compound  space group  system  method  remark  result
CaLa₅  P4/mmm  (110) surface, 7.7 Å thick film  DFT-HSE06  doubtful  density of states within about 0.2 eV of the Fermi level 1.194 states/eV per atom
Ta₃Ag₂  I4/mmm  (110) surface, 4.7 Å thick film  DFT-HSE06  -  calculated band gap 0.00 eV
PbCd5Se6  R3  S substituting for Se (site 2 of 4), 1 in 24  PBEsol+D3(BJ)  doubtful: it includes the strain energy of another functional's geometry  substitution energy -0.21 eV
Ti₂W₂C₃  C2/m  (001) surface, 10.3 Å thick film  DFT-HSE06  -  work function 3.99 eV